DFT results

Crystal  Symmetry  Method  D_calc [g/cm³]  Energy relative to competing phases [meV atom⁻¹]  E_coh [eV per atom]
AgHgVO4  C2, #5  PBE  6.68  34  4.21